compound & system & method & remark & quadrupole coupling C_Q of ⁷¹Ga [MHz] \\
\hline
amorphous InGaZnO4 of low density (4.75 g/cm³) & Ga atom (bonded to 5 O; 2.51 Å from the defect) at interstitial H (charge +1; as a hydroxyl; nearest metals Ga at 2.5 Å, In at 2.8 Å, In at 2.9 Å, In at 3.0 Å and In at 3.0 Å) & LAK on r²SCAN geometries & such values missed their lab check; a learned potential made the glass; includes a lasting rearrangement of the glass & -11.1 \\